optB86b-vdW run on ReLi2Br6 [R-3] (remark: not the ground state) finished: highest spin magnetic moment among all atomic sites = 2.331 Bohr magnetons
DFT-HSE06 run on SrCo2As2 [I4/mmm] (remark: doubtful: it relaxed to a cell whose proportions differ from the given one's by over 8%) finished: E_f = -0.5 eV atom⁻¹
DFT (LDA) run on BaAg2SiSTe3 [Cm] finished: volume per atom = 28 Å³ per atom
optB88-vdW run on W2ZrS2Se4 [P-3m1] finished: lowest q = 0 optical phonon frequency ν_opt (minus sign if imaginary) = 20.15 1/cm